Computed values

hexagonal boron nitride, vacancy-H pair (v_{B}–H_{i}), at the measured lattice, charge 0, spin 1, about C2v symmetry, nucleus: B with 3 N at 1.40 to 1.45 Å, 1.4 Å from the atom with the most spin, mean of 2 alike, the lower in isotropic coupling's size of 2 such; DFT-HSE06 (remark: in a test radical the isotropic part was over 25% off the all-electron value); boron-11 hyperfine tensor eigenvalue closest to zero 0.46 MHz; principal ¹¹B hyperfine coupling constant with the second-largest absolute value -8.62 MHz; largest-magnitude principal value of A(¹¹B) -11.2 MHz; core polarisation term of the ¹¹B isotropic HFCC 0.37 MHz
amorphous In-Ga-Zn oxide (In:Ga:Zn = 3:1:2), In atom (neighbours O at 2.04, 2.05, 2.10, 2.21 and 2.30 Å; nearest metal In at 3.06 Å; 2.0 Å from the defect) at an O vacancy (charge +2; the missing O was bonded to 4 In; nearest metals In at 2.0 Å, In at 2.3 Å, In at 2.4 Å, In at 2.4 Å and Ga at 3.3 Å); r²SCAN ΔSCF (remark: not checked against measurements; a learned potential made the glass; includes a lasting rearrangement of the glass; without the cell's charged background, about 0.2 eV higher per unit of positive charge); ΔBE(In 3d) relative to the In mean in the defect-free film 0.35 eV
aqueous conversion of [Cd(OH)(H2O)5]⁺ (octahedral, singlet) to [Cd(OH)(H2O)3]⁺ (tetrahedral, singlet), equation balanced using liquid H2O; PBE0-D3(BJ)/SMD//B3LYP-D4 with no outer waters (remark: not checked against measurements); standard Gibbs free energy change at 25 °C 3.1 kJ mol⁻¹
the gas-phase dissociation SiCl3(OAc) → SiCl3 + OAc; B2GP-PLYP-D3(BJ)//ωB97X-D3(BJ) (remark: not checked against measurements); BDE(0 K) 4.94 eV
reduced-density amorphous InGaZnO4 (ρ = 5.53 g cm⁻³), O atom (bonded to 1 In and 2 Ga at 1.83 to 2.15 Å), undefected host, quenched structure no. 2; r²SCAN with semicore states (remark: such values missed their lab check; a learned potential made the glass); C_Q(¹⁷O) 4.14 MHz
Ag (metallic silver) (Fm-3m, no. 225), suspended 0.98 nm diameter [111]-oriented nanowire, 31-atom repeat unit; DFT-r2SCAN; average relaxation-induced bond strain with respect to the ideal as-cut geometry -1.5 %; maximum wire width measured from nucleus to nucleus 8.5 Å
In-Ga-O in the amorphous phase (In:Ga at. ratio 1:1), In atom (neighbours O at 2.05, 2.09, 2.12 and 2.17 Å; nearest metal Ga at 3.00 Å; 2.14 Å from the defect) with the most spin in its sphere at an O vacancy (charge +1; the missing O was bonded to 3 In and 1 Ga; nearest metals Ga at 2.1 Å, In at 2.1 Å, In at 2.3 Å, In at 2.5 Å and Ga at 3.3 Å); DFT-r2SCAN (remark: a learned potential made the glass; this form is never the stable one in HSE06); local s spin magnetization inside the PAW sphere 0.073 electrons; spin-up minus spin-down p occupancy of the atom's PAW sphere 0.068 electrons; d component of the site-projected spin magnetisation (PAW sphere) 0.008 electrons
amorphous SiO2 surface with 4.1 OH groups per nm², band of the Si-H stretch of SiH3 bonded to O (the higher in wavenumber of 2 such; one mode per cell) at the reacting site before the step O-H* + O-SiH3* → (O)2SiH2* + H2 (earlier: SiH3(NiPr2) binds at O-H and loses NiPr2 as HNiPr2), 1.5 nm² supercell; r²SCAN+rVV10 (remark: such values missed their lab check in r2SCAN+rVV10; one small patch, and a learned potential made the glass); vibrational frequency in the harmonic approximation 2248 cm⁻¹; anharmonic vibrational frequency in the Morse approximation 2173 cm⁻¹; harmonic frequency of the deuterated isotopologue (D replacing H) 1615 cm⁻¹
the gas-phase reaction AlH3(NMe3) + NH3 → AlH2(NH2)(NMe3) + H2; transition-state theory on PBE0-D3(BJ) (remark: not checked against measurements; the barrier from the reactants' complex may be much higher); decadic logarithm of the rate per molecule (s⁻¹) at T = 200 °C with 100 Pa of the co-reactant -4.1; decadic logarithm of the rate per molecule (s⁻¹) at T = 300 °C with 100 Pa of the co-reactant -2.9; decadic logarithm of the rate per molecule (s⁻¹) at T = 400 °C with 100 Pa of the co-reactant -2.0
reaction P(NCO)3(g) + e⁻ → P(NCO)2⁻(g) + NCO(g); ωB97M-V//ωB97X-D3(BJ) (remark: not checked against measurements); thermodynamic energy threshold E_thr at 0 K 1.94 eV
the transition state of the gas-phase silylation Nb(CH3)3Cl2 + SiH4 → Nb(SiH3)(CH3)3Cl + HCl, singlet path; ωB97X-D3(BJ); absolute value of the imaginary frequency 71 cm⁻¹; sum of Hirshfeld charges on the atoms of the first reactant 0.04 e
the gas-phase dissociative electron attachment e⁻ + MoO2MeCl → Mo(O)MeCl⁻ + O; r²SCAN-D4//ωB97X-D3(BJ) (remark: not checked against measurements); thermodynamic energy threshold E_thr at 0 K 5.33 eV
hydroxyl-covered monoclinic HfO2(-111) with OH densities of 2.3 nm⁻² (terminal) and 2.3 nm⁻² (bridging), surface Hf atom (bonded to 6 O, and to O of the adsorbate; 1.9 Å below the adsorbate-free surface's top heavy atom) beside intact adsorbed N2O, adsorption density 0.76 nm⁻²; r²SCAN+rVV10; shortest Hf–O bond 2.00 Å; maximum Hf–O bond length 2.24 Å; Hf–O bond length to the adsorbate 2.50 Å
surface reaction CHNH(a) → HCN(a) + H(a) on the N termination of ε-TaN(10-11); r²SCAN+rVV10//rev-vdW-DF2 (remark: the same calculation in rev-vdW-DF2 missed its lab check); energy barrier for the surface reaction from the adsorbed initial state 1.21 eV
second transition state in the aqueous cleavage of the Si-O bond of Si(CH3)-O at a corner of the cage Si4O6, whose other corners bear H (a cluster model of a low-k organosilicate) by H3PO4, 3 further explicit waters, etchant at 1 mol/L, associative path; at this point: Si-O breaks and 2 H transfers; B3LYP-D4/C-PCM; internuclear distance of the scissile Si–O bond to the leaving group 1.931 Å; absolute value of the imaginary frequency 340 cm⁻¹
Ni-decorated (10-12)[1-210] symmetric tilt grain boundary in hcp Ru, replacing Ru, 2.92 solute atoms per nm²; PBEsol + Landauer transport (remark: the same calculation in r2SCAN missed its lab check on pure metals' clean boundaries; may not be converged); impurity-induced excess boundary resistance (resistance × area) -0.038 fΩ m²; AR 0.506 fΩ m²; average reflection probability R 46.7 %; Landauer conductance per unit area 0.9218 ×10¹⁵ S/m²
gas-phase reaction HfCl3(NMe2) → HfCl3 + NMe2; PBE0-D3(BJ) (remark: not checked against measurements); bond dissociation energy at 298 K (as an enthalpy) 389.1 kJ mol⁻¹; ΔS_rxn at 298 K and 1 bar 177 J/(mol K)
clean (110) surface of tungsten, surface W atom (bonded to 10 W, and to F of the adsorbate; level with the adsorbate-free surface's top heavy atom; one of 4 alike) beside the adsorbed product of the step WF6 → WF5* + F*, adsorption density 0.88 nm⁻²; r²SCAN+rVV10 (remark: the product may have lower forms); d_min(W–W) 2.70 Å; longest W–W bond 3.30 Å; W–F bond length to the adsorbate 2.10 Å
aqueous cleavage of the Si-N bond of SiCl(OH)2-NHSiH3 (a cluster model of nitride with leftover Cl) by HF with H3O⁺, 3 additional explicit water molecules, 1 M preassociated etchant, associative pathway; PBE0-D3(BJ)/SMD//B3LYP-D4 (remark: this method missed its lab check); free energy of the pre-reaction complex with respect to the isolated reactants at 25 °C 18.9 kJ mol⁻¹; Gibbs free energy of the first transition state (Si-F bond formation) relative to the separated reactants at 25 °C 50.1 kJ mol⁻¹; ΔG(INT) vs. separated reactants (adduct, 25 °C) -21.7 kJ mol⁻¹; ΔG_TS2 relative to the free reactants (Si-N breaking, T = 25 °C) 8.8 kJ mol⁻¹; G_rel of the product complex (25 °C, reference: infinitely separated reactants) -59.6 kJ mol⁻¹
H2S adsorbed on the clean, buckled-dimer Ge(100)-p(2×2) surface, non-dissociative adsorption, θ = 0.78 nm⁻²; HSE06-D3//r²SCAN+rVV10 (remark: the same calculation in r2SCAN+rVV10 missed its lab check); electronic adsorption energy ΔE_ads, exothermic negative -0.84 eV
amorphous InGaZnO_x (In/Ga/Zn molar ratio 3/1/1), In atom (bonded to 5 O at 2.03 to 2.30 Å), undefected host, quenched structure no. 4; DFT-r2SCAN (remark: such values missed their lab check, which had only other elements; a learned potential made the glass); ¹¹⁵In quadrupolar coupling constant C_Q -200 MHz; asymmetry parameter of the nuclear quadrupole interaction 0.45
gas-phase oxidative addition Rh(EtCp) + NH3 → RhH(EtCp)(NH2); PW6B95-D3(BJ)//ωB97X-D3(BJ) (remark: the same calculation in ωB97M-V missed its lab check on activation energies); H(TS) − H(separated reactants) at 298 K on the triplet (S = 1) surface 17.4 kJ mol⁻¹
COOH* → COH* + O* on Mo(321); rev-vdW-DF2 (remark: not checked against measurements); ΔrE for separately adsorbed species -1.25 eV
amorphous Al2O3 with 7.2 OH per nm², bis(tert-butylimido)bis(dimethylamido)molybdenum adsorbed on a full inhibitor layer of acetylacetone (enol) (bound by Hacac + OH* → C5H7O2* + H2O; 3.6 per nm²), less one molecule per cell,, 1.11 nm² cell, gas at 10 Pa; transition-state theory on HSE06-D3(BJ)//r²SCAN+rVV10 (remark: not checked against measurements; crowded by its periodic images; one patch of a glass that a learned potential made; the slab has a lower form; with estimated vibrations); log10 θ_mol,eq (fractional, non-reactive) at 250 °C -6.1